Computed values

compound, system, method, remark, result
amorphous In-Zn-O with In:Zn = 1:3, "O atom (neighbours Zn at 2.10 Å (which has 5 O), In at 2.14 Å (5 O), In at 2.17 Å (5 O), In at 2.19 Å (5 O); 3.12 Å from the defect) at an O vacancy (charge +1; the missing O was bonded to 2 In and 2 Zn; nearest metals In at 2.0 Å, Zn at 2.4 Å, In at 2.5 Å, Zn at 2.7 Å and Zn at 2.8 Å)", DFT (r2SCAN), not checked against measurements; a learned potential made the glass; it may ionize in a larger cell; this form is never the stable one in HSE06, ¹⁷O a_iso -38.5 MHz; smallest-magnitude principal component of the oxygen-17 hyperfine interaction -29.6 MHz; principal ¹⁷O hyperfine coupling constant of intermediate magnitude -29.7 MHz; principal ¹⁷O HFCC (largest in magnitude) -56.0 MHz
Mo(110): cyclo[C(CH2CH3)CH2CH2CH2CH2CH2]* → cyclo[C(CH2CH3)CH2CH2CH2CH2CH]* + H*, -, optB88-vdW//rev-vdW-DF2, the same calculation in rev-vdW-DF2 missed its lab check, "ETS − EIS, with the adsorbed reactant as initial state 0.21 eV"
bare Co(0001) surface, "surface Co atom (bonded to H and 9 Co, and to S of the adsorbate; 0.1 Å above the adsorbate-free surface's top heavy atom) beside reacted BuSH (split into C4H9S (on Co) and H (on Co)), coverage 1.19 per nm²", PBEsol ΔSCF on r2SCAN+rVV10 geometries, "its lab check passed, but had no case like this; its calibration, in a metal, may not carry over; other products may be lower; about the mean of a spin-split line", "Co 2p3/2 core-level binding energy (CLBE, Fermi-level reference, aligned to one measured peak) 778.22 eV"
Cl-passivated Si(001)-(2×1) with −1.5% biaxial in-plane strain, "reaction H2(g) + Cl* → H* + HCl(g) (exchange with a surface group; the two bonds swap partners) at a surface Si atom, 2.29 nm² cell", RPBE//r2SCAN+rVV10, not checked against measurements, "reactant adsorption energy (negative if bound) 0.02 eV; overall reaction energy, from separated reactants to separated products 0.46 eV; reaction energy ΔE, separated reactants → adsorbed products (before desorption) 0.51 eV; energy of desorption of the gaseous product -0.05 eV"